DFT results

At the HSE06 level, hafnium pyroarsenate (P6₃/m) shows a computed minimum direct energy gap of 6.24 eV, a mass per unit volume of 4.21 g cm⁻³ and a signed distance to the hull of all other phases (positive above) of 23 meV atom⁻¹. At the HSE06 level, 2H-AuAlO₂ (P6₃/mmc) shows a computed minimum direct energy gap of 2.64 eV. According to HSE06+D3, HfBr2 (P63/mmc) has a computed minimum direct energy gap of 1.99 eV, a mass per unit volume of 8.18 g cm⁻³ and a signed distance to the hull of all other phases (positive above) of 9 meV atom⁻¹. At the HSE06 level, Zn₂SnSeSCl₄ (Pmm2) shows a computed minimum direct energy gap of 2.17 eV and a computed band gap in the presence of spin-orbit coupling of 1.84 eV.